Calculated properties

optB88-vdW run on trigonal LaIrRhO6 in P312, #149 (remark: not the ground state; doubtful: it includes the strain energy of another functional's geometry) finished: energy of mixing ΔE_mix (reference states: LaIr2O6 and LaRh2O6, both in space group P-31m) = -23.11 meV atom⁻¹